We ran DFT-r2SCAN on YScBe2B2 (P-3m1) and found that its magnetic moment per atom is 0.00 μB per atom. When SnBe$_{13}$Te$_{14}$ (#156) is calculated with r2SCAN+rVV10, the formation energy is -0.42 eV/atom. When InYLuSbO$_{7}$ (#74) (wavelength: 248, thickness: 2000, diameter: 50, bias: 3, gap: HSE06, bands: semilocal) is calculated with AMSET (on r2SCAN's bands), the μ$_{e}$ in the photodiode is 57.6 cm² V⁻¹ s⁻¹ and the mobility μ$_{p}$ of holes in the photodiode material is 8.0 cm² V⁻¹ s⁻¹. When TiTaNbO4N2 (P-1) is calculated with DFT-r2SCAN, the volume per atom is 10.4 Å^3/atom. We ran DFT-r2SCAN on FeTcV$_{2}$ (#225) and found that its bulk elastic modulus is 171 GPa. When inverse perovskite AlSc$_{3}$C is calculated with DFT-r2SCAN, the formation energy is -0.69 eV/atom. We ran DFT-r2SCAN on FeZrPo (#216) and found that its volume per atom is 19.9 Å^3/atom. When VTiON (#123) is calculated with DFT-r2SCAN, the theoretical density is 5.62 g cm⁻³, the energy above the convex hull of competing phases is 141 meV atom⁻¹, the E$_{coh}$ per atom is 6.27 eV/atom and the total density of states (TDOS) at E$_{F}$ is 0.35 per eV per atom.